Calculated properties

PET-OMat-S+D3(BJ) (machine-learned potential) run on Al3GaIn4P8 (#8), point defect P_In⁰ (site 2 of 3), 32-atom cell, chemical potentials of the pure elements finished: formation energy = 1.84 eV
r²SCAN run on HgZnSSe (Pm), neutral S vacancy (next to 3 Hg and 1 Zn), 32-atom cell, from the pure elements finished: formation energy = 1.42 eV
r2SCAN+D3(BJ) run on VMo2NbS8 (Cm), neutral H interstitial, 24-atom cell, from the pure elements finished: formation energy = -0.24 eV
mBEEF run on Mg3MoO6 (#148), point defect H_i⁰, 40-atom cell, chemical potentials of the pure elements (remark: doubtful: it includes the strain energy of another functional's geometry) finished: formation energy = 0.41 eV